{"compound": "orthorhombic barium platinum oxide Ba2PtO3", "space_group": "Immm, orthorhombic", "method": "r2SCAN", "electrons per atom (filled shells, Ba 5p)": 5.9, "band centre from the valence band top (filled shells, Ba 5p) [eV]": -12.22, "electrons per atom (filled shells, Pt 5d)": 8.3, "band centre from the valence band top (filled shells, Pt 5d) [eV]": -3.07, "electrons per atom (filled shells, O 2p)": 5.1, "band centre from the valence band top (filled shells, O 2p) [eV]": -3.26}
{"compound": "orthorhombic tantalum vanadium sulfide TaV5S2", "space_group": "Immm, orthorhombic", "method": "r2SCAN", "electrons per atom (filled shells, Ta 5d)": 4.0, "band centre from the Fermi level (filled shells, Ta 5d) [eV]": -1.85, "electrons per atom (filled shells, V 3d)": 4.0, "band centre from the Fermi level (filled shells, V 3d) [eV]": -1.69, "electrons per atom (filled shells, S 3p)": 4.4, "band centre from the Fermi level (filled shells, S 3p) [eV]": -6.21}
{"compound": "Tl2SiTe3", "space_group": "P-1", "method": "r2SCAN+rVV10", "electrons per atom (filled shells, Tl 6s)": 1.9, "band centre from the valence band top (filled shells, Tl 6s) [eV]": -4.82, "electrons per atom (filled shells, Tl 6p)": 1.1, "electrons per atom (filled shells, Si 3p)": 2.5, "electrons per atom (filled shells, Te 5s)": 1.8, "band centre from the valence band top (filled shells, Te 5s) [eV]": -10.56}
{"compound": "orthorhombic intermetallic HfZrZn3", "space_group": "Cmcm, orthorhombic", "method": "r2SCAN", "electrons per atom (filled shells, Hf 5d)": 3.4, "band centre from the Fermi level (filled shells, Hf 5d) [eV]": -1.64, "electrons per atom (filled shells, Zr 4d)": 3.6, "band centre from the Fermi level (filled shells, Zr 4d) [eV]": -1.65, "electrons per atom (filled shells, Zn 3d)": 9.9, "band centre from the Fermi level (filled shells, Zn 3d) [eV]": -7.21}
{"compound": "orthorhombic RbCsAs2P", "space_group": "Fmmm, orthorhombic", "method": "r2SCAN+rVV10", "electrons per atom (filled shells, As 4p)": 3.7, "band centre from the valence band top (filled shells, As 4p) [eV]": -2.99, "electrons per atom (filled shells, P 3p)": 3.8, "band centre from the valence band top (filled shells, P 3p) [eV]": -3.09}
{"compound": "tetragonal barium palladium zinc arsenide Ba2Pd4ZnAs3", "space_group": "P-4m2, tetragonal", "method": "r2SCAN", "electrons per atom (filled shells, Ba 5p)": 6.0, "band centre from the Fermi level (filled shells, Ba 5p) [eV]": -13.29, "electrons per atom (filled shells, Pd 4d)": 9.4, "band centre from the Fermi level (filled shells, Pd 4d) [eV]": -3.16, "electrons per atom (filled shells, Zn 3d)": 10, "band centre from the Fermi level (filled shells, Zn 3d) [eV]": -7.56}
{"compound": "triclinic thallium strontium chromium chloride Tl2SrCrCl6", "space_group": "P-1, triclinic", "method": "r2SCAN+U+rVV10", "electrons per atom (filled shells, Tl 6s)": 2.0, "band centre from the valence band top (filled shells, Tl 6s) [eV]": -4.75, "electrons per atom (filled shells, Tl 6p)": 0.7, "electrons per atom (filled shells, Cr 3d)": 4.6, "band centre from the valence band top (filled shells, Cr 3d) [eV]": -1.97, "electrons per atom (filled shells, Cl 3p)": 5.6}
{"compound": "monoclinic potassium cerium uranium telluride K2CeUTe4", "space_group": "P2/m, monoclinic", "method": "r2SCAN+rVV10", "electrons per atom (filled shells, K 3p)": 6.0, "band centre from the valence band top (filled shells, K 3p) [eV]": -14.77, "electrons per atom (filled shells, Ce 5d)": 1.8, "electrons per atom (filled shells, Ce 4f)": 1.2, "band centre from the valence band top (filled shells, Ce 4f) [eV]": -0.69, "electrons per atom (filled shells, U 6d)": 2.0}
{"compound": "orthorhombic cesium lithium cerium oxide CsLiCeO3", "space_group": "Cmcm, orthorhombic", "method": "r2SCAN", "electrons per atom (filled shells, O 2p)": 4.9, "band centre from the valence band top (filled shells, O 2p) [eV]": -1.17}
{"compound": "monoclinic intermetallic Cu6Ga2Al", "space_group": "C2/m, monoclinic", "method": "r2SCAN", "electrons per atom (filled shells, Cu 3d)": 9.7, "band centre from the Fermi level (filled shells, Cu 3d) [eV]": -3.61, "electrons per atom (filled shells, Ga 4s)": 1.2, "band centre from the Fermi level (filled shells, Ga 4s) [eV]": -7.44, "electrons per atom (filled shells, Ga 4p)": 2.8, "band centre from the Fermi level (filled shells, Ga 4p) [eV]": -4.26}
{"compound": "rhombohedral intermetallic NiPd3Ga4", "space_group": "R3, rhombohedral", "method": "r2SCAN", "electrons per atom (filled shells, Ga 4p)": 2.1, "band centre from the Fermi level (filled shells, Ga 4p) [eV]": -3.98}
{"compound": "Ba7MnFe6F34", "space_group": "C2/m", "method": "r2SCAN+U", "electrons per atom (filled shells, F 2p)": 5.8, "band centre from the valence band top (filled shells, F 2p) [eV]": -4.12}